{"compound": "hafnium titanium nickel silicide (HfTiNiSi3)", "space_group": "#38", "system": "(010) surface, 3.7 Å thick layer", "method": "DFT (PBEsol)", "electronic density of states near the Fermi level (within about 0.2 eV) [states/eV per atom]": 0.771, "spin polarisation of the electronic states near the Fermi level [%]": 9.05, "maximum site-projected spin moment [Bohr magnetons]": 0.797}
{"compound": "rutile MoO2", "space_group": "#136", "system": "(101) surface, 10.4 Å thick layer", "method": "hybrid DFT (HSE06)", "electronic density of states near the Fermi level (within about 0.2 eV) [states/eV per atom]": 0.070, "spin polarisation of the electronic states near the Fermi level [%]": 100}
{"compound": "intermetallic MgYPt2", "system": "(110)-oriented film, thickness ≈ 7 Å", "method": "hybrid DFT (HSE06)", "remark": "doubtful", "electronic density of states near the Fermi level (within about 0.2 eV) [states/eV per atom]": 0.250}
{"compound": "zirconium titanium niobium nitride (Zr2TiNb2N5)", "space_group": "#107", "system": "(110) surface, 6.6 Å thick layer", "method": "DFT (r2SCAN)", "remark": "doubtful: the cell's symmetry or starting geometry may have kept it from a lower structure", "electronic density of states near the Fermi level (within about 0.2 eV) [states/eV per atom]": 0.393}
{"compound": "barium iridium arsenide (BaIrAs2)", "system": "(001)-oriented film, thickness: approx. 11 Å, indexing: ordered cell, substitution: Ni for outermost Ir", "method": "hybrid DFT (HSE06)", "electronic density of states near the Fermi level (within about 0.2 eV) [states/eV per atom]": 0.443}
{"compound": "MgYAl4", "space_group": "Immm", "method": "DFT (PBEsol)", "electronic density of states near the Fermi level (within about 0.2 eV) [states/eV per atom]": 0.368, "G_VRH [GPa]": 50.46, "polycrystalline Young's modulus (Hill) [GPa]": 121.5, "Hill-averaged Poisson ratio": 0.204, "polycrystalline P-wave velocity [km/s]": 6.568, "polycrystalline transverse sound velocity [km/s]": 4.006}
{"compound": "Ag2GeSbS4", "space_group": "#31", "system": "(010) surface, 12.0 Å thick layer", "method": "DFT (LDA)", "electronic density of states near the Fermi level (within about 0.2 eV) [states/eV per atom]": 0.149}
{"compound": "niobium copper telluride (NbCuTe2)", "space_group": "#11", "method": "DFT (r2SCAN)", "electronic density of states near the Fermi level (within about 0.2 eV) [states/eV per atom]": 0.314}
{"compound": "scandium bismuth selenide (Sc5BiSe4)", "space_group": "#71", "system": "(001) surface, 9.7 Å thick layer", "method": "hybrid DFT (HSE06)", "electronic density of states near the Fermi level (within about 0.2 eV) [states/eV per atom]": 0.434}
{"compound": "TiRu5Si4", "space_group": "P4/mmm", "method": "r²SCAN+D3(BJ)-ATM", "electronic density of states near the Fermi level (within about 0.2 eV) [states/eV per atom]": 0.216}
{"compound": "intermetallic TiTa6Nb2", "space_group": "#164", "method": "DFT (r2SCAN)", "electronic density of states near the Fermi level (within about 0.2 eV) [states/eV per atom]": 1.355}
{"compound": "YAg2In", "system": "(110) film, about 10 Å thick", "method": "hybrid DFT (HSE06)", "electronic density of states near the Fermi level (within about 0.2 eV) [states/eV per atom]": 0.432}
{"compound": "NbWS3Se", "space_group": "P21/m", "system": "sheet, 2 layers", "method": "r²SCAN+D3(BJ)", "electronic density of states near the Fermi level (within about 0.2 eV) [states/eV per atom]": 0.396}
{"compound": "niobium tungsten silicide (Nb4WSi3)", "space_group": "#140", "system": "(101) surface, 11.2 Å thick layer", "method": "hybrid DFT (HSE06)", "electronic density of states near the Fermi level (within about 0.2 eV) [states/eV per atom]": 0.361}
{"compound": "vanadium chloride (VCl3)", "space_group": "#148", "system": "2D form, 1L", "method": "rev-vdW-DF2", "electronic density of states near the Fermi level (within about 0.2 eV) [states/eV per atom]": 0.992, "spin polarisation of the electronic states near the Fermi level [%]": 100, "maximum site-projected spin moment [Bohr magnetons]": 1.843}
{"compound": "intermetallic TiMo", "space_group": "#59", "system": "(100) surface, 4.4 Å thick layer", "method": "hybrid DFT (HSE06)", "electronic density of states near the Fermi level (within about 0.2 eV) [states/eV per atom]": 0.817}
{"compound": "zirconium chloride (ZrCl)", "space_group": "#164", "system": "2D form, 3-layer", "method": "HSE03", "electronic density of states near the Fermi level (within about 0.2 eV) [states/eV per atom]": 0.510}
{"compound": "calcium zinc germanide (Ca2Zn3Ge)", "space_group": "#26", "system": "(110) surface, 11.4 Å thick layer", "method": "DFT (r2SCAN)", "electronic density of states near the Fermi level (within about 0.2 eV) [states/eV per atom]": 0.414}
{"compound": "intermetallic Y3PtGa3Sn2", "space_group": "#189", "system": "(10-10) surface, 12.5 Å thick layer", "method": "DFT (PBEsol)", "remark": "doubtful", "electronic density of states near the Fermi level (within about 0.2 eV) [states/eV per atom]": 0.382}
{"compound": "intermetallic NbW3Mo8", "space_group": "#65", "system": "(010) surface, 9.4 Å thick layer", "method": "hybrid DFT (HSE06)", "electronic density of states near the Fermi level (within about 0.2 eV) [states/eV per atom]": 0.502}
{"compound": "α-PtTi", "system": "(110) surface, 7.1 Å thick layer", "method": "hybrid DFT (HSE06)", "electronic density of states near the Fermi level (within about 0.2 eV) [states/eV per atom]": 0.498}
{"compound": "CaRuAsF", "space_group": "P4/nmm", "system": "(100) surface, 8.1 Å film", "method": "DFT (r2SCAN)", "electronic density of states near the Fermi level (within about 0.2 eV) [states/eV per atom]": 0.316}
{"compound": "TaV2N", "space_group": "C2/m", "system": "(001) surface, 11.3 Å film", "method": "AM05", "electronic density of states near the Fermi level (within about 0.2 eV) [states/eV per atom]": 0.789, "spin polarisation of the electronic states near the Fermi level [%]": -13.93, "maximum site-projected spin moment [Bohr magnetons]": 1.438}
{"compound": "intermetallic V2MoPd", "space_group": "#123", "system": "(110) surface, 10.8 Å thick layer", "method": "HSE12s+SOC", "electronic density of states near the Fermi level (within about 0.2 eV) [states/eV per atom]": 0.623}